FeTa2B2 [P4/mbm, No. 127], neutral iron monovacancy (V(Fe)), 30-atom cell, from the pure elements by SevenNet-0 (machine-learned potential) → defect formation energy 1.70 eV
Mo3TiTe8 [P-6m2, No. 187], neutral tellurium monovacancy (V(Te)) (site 1 of 4), 36-atom cell, from the pure elements by DFT (LDA) (remark: doubtful: it includes the strain energy of another functional's geometry) → defect formation energy 2.38 eV
Pb2CdSe2Te [Immm], neutral Te-on-Se antisite, 30-atom cell, from the pure elements by DFT (LDA) (remark: doubtful: it includes the strain energy of another functional's geometry) → defect formation energy 0.27 eV
Bi2SbSe3 [P-3m1, No. 164], neutral antimony monovacancy (V(Sb)), 36-atom cell, from the pure elements by PET-MAD-S 1.6+D3(BJ) (machine-learned potential) → defect formation energy 1.80 eV
BiTi4N2S [P-6m2, No. 187], neutral titanium monovacancy (V(Ti)) (site 2 of 2), 32-atom cell, from the pure elements by DFT-HSE06 (remark: doubtful: it includes the strain energy of another functional's geometry) → defect formation energy 1.86 eV
AlNi3Co3Nb [Amm2, No. 38], neutral cobalt monovacancy (V(Co)) (site 2 of 2), 32-atom cell, from the pure elements by SOGGA (remark: doubtful: it includes the strain energy of another functional's geometry) → defect formation energy 1.79 eV
Ge11Si [C2], neutral Si vacancy, 48-atom cell, Si-rich by DFT-r2SCAN (remark: doubtful) → defect formation energy 2.68 eV
Al6Ag [I4/mmm, No. 139], neutral aluminum monovacancy (V(Al)) (site 1 of 3), 35-atom cell, Ag-rich by DFT-PBEsol → defect formation energy 0.72 eV
Bi3La7N2 [I4/mmm, No. 139], neutral bismuth on the lanthanum site (Bi(La)) (site 1 of 3), 24-atom cell, from the pure elements by MACE-MPA-0 (machine-learned potential) → defect formation energy 0.10 eV
Zn8Hf3Sc [P3m1, No. 156], neutral carbon interstitial (C(i)), 36-atom cell, from the pure elements by r2SCAN+SOC (remark: doubtful: it includes the strain energy of another functional's geometry) → defect formation energy 0.95 eV
Mo6BaTe6 [P-6, No. 174], neutral tellurium monovacancy (V(Te)) (site 1 of 2), 26-atom cell, from the pure elements by DFT-r2SCAN → defect formation energy 2.56 eV
CaSrTe4 [P4/nbm, No. 125], neutral calcium monovacancy (V(Ca)), 24-atom cell, from the pure elements by MS0 → defect formation energy 4.25 eV